First-principles data

According to GGA-PBEsol, a Cu-on-Fe substitution (CuFe) (next to 8 Co) in Fe₅Co₄Ni (P4/mmm, tetragonal) (doped with 20% copper) has an electronic density of states near the Fermi level (within about 0.4 eV) of 0.857 states/eV per atom, a spin polarization near EF of -53.70 %, a total spin magnetic moment of the cell of 17.76 Bohr magnetons and a maximum local spin moment of 2.690 Bohr magnetons.
According to GGA-PBE, a neutral N vacancy (next to 1 Nb and 5 Ti) in Ti3NbN4 (P4/mmm) (32-atom cell) has an electronic density of states near the Fermi level (within about 0.4 eV) of 0.456 states/eV per atom.
According to PBE+D3(BJ), a Zn-on-Al substitution (ZnAl) (10-fold site) in α-La₃Al₁₁ (doped with 9.09% zinc) has an electronic density of states near the Fermi level (within about 0.4 eV) of 0.302 states/eV per atom.
According to GGA-PBE, LaLuRh₆B₄ (P6/mmm, hexagonal) has an electronic density of states near the Fermi level (within about 0.4 eV) of 0.381 states/eV per atom.
At the GGA-PBEsol level, the neutral Si vacancy (VSi) (site 1 of 3) in TaSi₃C₄ (Cm, monoclinic) (cell size N_atoms = 24) shows an electronic density of states near the Fermi level (within about 0.4 eV) of 0.306 states/eV per atom.
According to DFT-LDA, a S-on-N substitution (SN) (next to 6 Ti) in Ti₃HfCN₃ (P4/mmm, tetragonal) (substituted fraction x = 1/12) has an electronic density of states near the Fermi level (within about 0.4 eV) of 0.376 states/eV per atom.
According to PBE+D3(BJ), neutral O in an interstitial position (Oᵢ) in NbWS₄ (P6̄m2, hexagonal) (cell size N_atoms = 24) has an electronic density of states near the Fermi level (within about 0.4 eV) of 0.295 states/eV per atom.
At the PBE+D4 level, a neutral lattice vacancy (VRb) (site 2 of 8) in rubidium (Rb) (P1, triclinic) (cell size N_atoms = 24) shows an electronic density of states near the Fermi level (within about 0.4 eV) of 0.896 states/eV per atom.
According to GGA-PBE, alpha-zirconium monosilicide ((010) biaxial strain, ε∥ = -0.75%) has an electronic density of states near the Fermi level (within about 0.4 eV) of 0.318 states/eV per atom.
According to vdW-DF-C09, In substituting for Ta in TaWS4 (P-6m2) (1 in 4) has an electronic density of states near the Fermi level (within about 0.4 eV) of 0.243 states/eV per atom.
At the GGA-PBE level, the neutral W vacancy (VW) (6-fold site) in HfNbW₂C₃ (R3m, rhombohedral) (cell size N_atoms = 28) shows an electronic density of states near the Fermi level (within about 0.4 eV) of 0.420 states/eV per atom.
According to GGA-PBEsol, HfTi₃N₄ (P4/mmm, tetragonal) has an electronic density of states near the Fermi level (within about 0.4 eV) of 0.403 states/eV per atom.
According to r2SCAN+D3(BJ), a Cd-on-Ga substitution (CdGa) in InGaPSb (R3m, rhombohedral) (doped with 25% cadmium) has an electronic density of states near the Fermi level (within about 0.4 eV) of 0.150 states/eV per atom.
At the GGA-PBEsol level, a neutral Te-on-Pd antisite in PdTe2 (P-3m1) (27-atom cell) shows an electronic density of states near the Fermi level (within about 0.4 eV) of 0.452 states/eV per atom.
According to SCAN, a Si-on-P substitution (SiP) (next to 4 Nb and 2 Ta) in Ta₂Nb₂AsP₃ (C2, monoclinic) (doped with 16.7% silicon) (remark: doubtful) has an electronic density of states near the Fermi level (within about 0.4 eV) of 0.291 states/eV per atom.
According to GGA-PBE, a Hf-on-Zr substitution (HfZr) (next to 6 C) in Zr₂CN (P4/mmm, tetragonal) (doped with 16.7% hafnium) has an electronic density of states near the Fermi level (within about 0.4 eV) of 0.256 states/eV per atom.
According to GGA-PBEsol, Hf₂Ti₆C₅ (R3̄m, rhombohedral) has an electronic density of states near the Fermi level (within about 0.4 eV) of 0.478 states/eV per atom and a mixing enthalpy with respect to R3̄m Hf₈C₅ and R3̄m Ti₈C₅ of 15.46 meV atom⁻¹.
According to DFT-LDA, Cd substituting for Ag (site 1 of 2) in Ag3Cu3Sn2 (Pmm2) (under -0.75% of biaxial strain in the (100) plane (on the ordered crystal's own axes), 8.33% Cd) has an electronic density of states near the Fermi level (within about 0.4 eV) of 0.262 states/eV per atom.
At the GGA-PBEsol level, the neutral W vacancy (VW) (next to 2 Ge and 8 Si) in W₃Ge₂Si₄ (Fmm2, orthorhombic) (cell size N_atoms = 27) shows an electronic density of states near the Fermi level (within about 0.4 eV) of 0.187 states/eV per atom.
At the DFT-LDA level, an In-on-Ag substitution (InAg) in WMoAgAl₅ (P4/mmm, tetragonal) (substituted fraction x = 1/4) (remark: doubtful: the average over energy may be far from the value at the Fermi level itself, and can even change the other way) shows an electronic density of states near the Fermi level (within about 0.4 eV) of 0.297 states/eV per atom.
According to r2SCAN meta-GGA, a Nb-on-vanadium substitution (Nb_V) in VWN₂ (Pmm2, orthorhombic) (substituted fraction x = 1/8) has an electronic density of states near the Fermi level (within about 0.4 eV) of 0.445 states/eV per atom.
At the r2SCAN meta-GGA level, the neutral Zr vacancy (VZr) in Zr₂TiN₃ (I4/mmm, tetragonal) (cell size N_atoms = 30) shows an electronic density of states near the Fermi level (within about 0.4 eV) of 0.284 states/eV per atom.
According to PBE+D3(BJ), a neutral Mo interstitial (Moᵢ) in TaWMo₂Se₈ (Pmm2, orthorhombic) (cell size N_atoms = 24) (remark: doubtful) has an electronic density of states near the Fermi level (within about 0.4 eV) of 0.479 states/eV per atom.
According to PBE+D3(BJ), Mo₃ReS₆Se₂ (Cm, monoclinic) has an electronic density of states near the Fermi level (within about 0.4 eV) of 0.231 states/eV per atom.